r2SCAN+rVV10 predicts that the reaction Ge-Se + NH3 → Ge-NH2 + H-Se of one molecule with one Ge-Se bond in GeSe (amorphous) (at one 2.43 Å bond picked for a low transition state, with the attacked Ge bonded to 2 Se and 2 Ge, and the leaving Se to 2 Ge at an angle of 94° to the bond, with the molecule beside it, before it reacts) (remark: a learned potential made the glass) has a Bader atomic charge Q of the attacked germanium centre of 0.51 e, a q_Bader(leaving Se) of -0.54 e, an atoms-in-molecules (AIM) net charge of the molecule's nitrogen of -1.24 e and a Bader charge on the transferred H atom of 0.42 e.